Sn$_2$Pd$_4$CaSr (P$\bar{6}$m2, no. 187), Ga atom occupying a Sn lattice site (GaSn), site fraction 1/8 | r²SCAN | substitutional energy: 0.12 eV
BaNiO3 (barium nickelate) (P63mc), Ga(Ni), 1 out of 6 | r²SCAN (remark: doubtful: it includes the strain energy of another functional's geometry) | substitutional energy: -0.69 eV
Sb$_2$Se$_2$Te (R3m, no. 160), Ge atom occupying a Se lattice site (GeSe) (6-fold site), site fraction 1/14 | HSE06+D3(BJ) (remark: doubtful: it includes the strain energy of another functional's geometry) | substitutional energy: 1.96 eV
Pd$_2$Ge (P31m, no. 157), Bi atom occupying a Ge lattice site (BiGe) (site 1 of 2), site fraction 1/9 | TM (remark: doubtful: it includes the strain energy of another functional's geometry) | substitutional energy: 2.18 eV
WCa$_2$SrN$_4$ (Pmn2$_1$, no. 31), K atom occupying a Sr lattice site (KSr), site fraction 1/4 | r2SCAN+D3(BJ) (remark: doubtful: it includes the strain energy of another functional's geometry) | substitutional energy: 3.51 eV
RuSc$_6$P$_2$ (P31m, no. 157), Ti atom occupying a Sc lattice site (TiSc) (11-fold site), site fraction 1/18 | r²SCAN | substitutional energy: 0.54 eV
W$_2$Ta$_2$SSe$_7$ (P3m1, no. 156), Sb atom occupying a Se lattice site (SbSe) (site 3 of 7), site fraction 1/21 | MS0 (remark: doubtful: it includes the strain energy of another functional's geometry) | substitutional energy: 2.17 eV
MgScZr2C (P4/mmm), N substituting for C, 1 in 6 | BEEF-vdW (remark: doubtful: it includes the strain energy of another functional's geometry) | substitutional energy: -1.99 eV
Al$_3$Zn$_3$Zr$_2$ (Pmmm, no. 47), Hf atom occupying a Zr lattice site (HfZr), site fraction 1/8 | r2SCAN+SOC (remark: doubtful: it includes the strain energy of another functional's geometry) | substitutional energy: 0.37 eV
InHf$_2$N (R$\bar{3}$m, no. 166), O atom occupying a N lattice site (ON), site fraction 1/7 | rMS-RPBEl (remark: doubtful: it includes the strain energy of another functional's geometry) | substitutional energy: -0.59 eV
AlHg$_2$AgSe$_4$ (I$\bar{4}$2m, no. 121), Zn atom occupying a Hg lattice site (ZnHg), site fraction 1/8 | HSE06 (remark: doubtful: it includes the strain energy of another functional's geometry) | substitutional energy: -1.05 eV
RhSbSe (P213), Ge substituting for Sb, 1 in 16 | r²SCAN (remark: doubtful) | substitutional energy: 1.01 eV
Al$_3$CuRu (I4mm, no. 107), Ni atom occupying a Ru lattice site (NiRu), site fraction 1/5 | PBEsol | substitutional energy: 0.80 eV
gamma-tellurium dioxide, Se atom occupying an O lattice site (SeO) (next to 1 Te), site fraction 1/16 | r²SCAN | substitutional energy: 2.43 eV
Na2CdSnCl6 (R3), I substituting for Cl (site 1 of 2), 1 in 24 | r2SCAN+D3(BJ)-ATM (remark: doubtful: it includes the strain energy of another functional's geometry) | substitutional energy: 0.92 eV
AlZn$_5$Ag$_2$ (I4/mmm, no. 139), In atom occupying a Zn lattice site (InZn) (next to 4 Ag, 2 Al and 6 Zn), site fraction 1/20 | PBEsol | substitutional energy: 0.50 eV
Ga$_4$In$_2$BP$_7$ (Cm, no. 8), Si atom occupying an In lattice site (SiIn) (site 2 of 2), site fraction 1/4 | HSE06 (remark: doubtful: it includes the strain energy of another functional's geometry) | substitutional energy: 0.92 eV
InMn$_4$Hf (F$\bar{4}$3m, no. 216), Ta atom occupying a Hf lattice site (TaHf), site fraction 1/4 | MACE-MPA-0 (machine-learned potential) | substitutional energy: 0.40 eV
RuMoVTa (P4mm, no. 99), Ti atom occupying a Mo lattice site (Ti$_{\mathrm{Mo}}$), site fraction 1/8 | r²SCAN | substitutional energy: 0.28 eV
HfZr2SnSe8 (P-3m1), In substituting for Hf, 1 in 4 | optB88-vdW (remark: doubtful: it includes the strain energy of another functional's geometry) | substitutional energy: 3.68 eV
Hf2PdZnGe2 (Pmc21), Au substituting for Zn, 1 in 4 | r²SCAN | substitutional energy: -0.23 eV
Pd3B (Pnma), Pt substituting for Pd (13-fold site), 1 in 24 | PBEsol | substitutional energy: 0.01 eV
Hf3Ge2 (P4/mbm), Mg substituting for Hf (4-fold site), 1 in 18 | SevenNet-0 (machine-learned potential) | substitutional energy: 0.81 eV
SnZrS$_2$Se$_2$ (C2/m, no. 12), Te atom occupying a Se lattice site (TeSe) (next to 1 Sn and 2 Zr), site fraction 1/8 | rVV10 (remark: doubtful: it relaxed to a cell whose proportions differ from the given one's by over 8%) | substitutional energy: 0.52 eV